{"formula": "InGaN2", "sg": "C2/m", "xc": "GFN1-xTB (tight binding)", "mean atomic volume [Å3/atom]": 12.6}
{"formula": "RuTiSr₂O₆", "sg": "P4/mmm, #123", "case": "La substitutional on Sr, 1 of 8 replaced", "xc": "PET-MAD-S 1.6 (machine-learned potential)", "substitution energy [eV]": -1.94}